First-principles data

DFT-PBEsol predicts that the neutral Ge_Mn defect in manganese metagermanate (Cmcm) (30 atoms per supercell) (remark: not the ground state) has a M_tot per cell of 25 Bohr magnetons and a highest spin moment of any atom of 4.453 Bohr magnetons. DFT (r2SCAN) predicts that the S_Br defect (next to 1 Pd) in cesium palladium mercury bromide Cs2PdHgBr6 (I4/mmm) (1 of 24 replaced) has a M_tot per cell of 1 Bohr magnetons. DFT (r2SCAN) predicts that the neutral v_Sr defect (site 1 of 2) in strontium copper oxide Sr5Cu2O8 (I4/mmm) (45 atoms per supercell) has a M_tot per cell of 1.989 Bohr magnetons and a highest spin moment of any atom of 0.112 Bohr magnetons. BEEF-vdW predicts that the neutral v_Tl defect (site 1 of 2) in Tl6SI4 (P4/mnc) (44 atoms per supercell) (remark: doubtful: the moment doesn't fit the electron count, so bands are partly filled on this k-mesh) has a M_tot per cell of 0.749 Bohr magnetons and a highest spin moment of any atom of 0.152 Bohr magnetons. PBEsol+D3(BJ) gives In substituting for Cd (next to 4 Te) in Cd2Zn3S2Te3 (Cm) (1 in 6) (remark: doubtful: the moment doesn't fit the electron count, so bands are partly filled on this k-mesh) a M_tot per cell of 0.574 Bohr magnetons and a highest spin moment of any atom of 0.070 Bohr magnetons. DFT (r2SCAN) predicts that Re substituting for Mg (site 1 of 2) in Mg2SiO4 (P-3m1) (1 in 8) has a M_tot per cell of 0.999 Bohr magnetons and a highest spin moment of any atom of 0.939 Bohr magnetons. DFT (r2SCAN) gives a neutral Cl vacancy in SrTlSCl (R3m) (28-atom cell) a M_tot per cell of 1 Bohr magnetons and a highest spin moment of any atom of 0.032 Bohr magnetons. DFT-PBEsol gives a neutral F vacancy (site 2 of 6) in a sheet of MnAs2F12 (45-atom cell) a M_tot per cell of 14 Bohr magnetons and a highest spin moment of any atom of 4.263 Bohr magnetons. DFT (r2SCAN) gives the Al_Zr defect in zirconium trisulfide (P21/m) (1 of 8 replaced) a M_tot per cell of 1 Bohr magnetons and a highest spin moment of any atom of 0.148 Bohr magnetons. rVV10 gives the Sb_Sn defect (site 4 of 5) in ordered SnS0.8Se1.2 (P3m1) (1 of 15 replaced) (remark: doubtful) a M_tot per cell of 0.233 Bohr magnetons and a highest spin moment of any atom of 0.025 Bohr magnetons. DFT (r2SCAN) gives the Ti_P defect in MnBaP2S8 (P-3) (1 of 6 replaced) a M_tot per cell of 8.003 Bohr magnetons and a highest spin moment of any atom of 3.143 Bohr magnetons. DFT-PBEsol gives the neutral v_I defect (4-fold site) in potassium yttrium indium iodide KYIn2I6 (R3) (30 atoms per supercell) a M_tot per cell of 1 Bohr magnetons and a highest spin moment of any atom of 0.275 Bohr magnetons.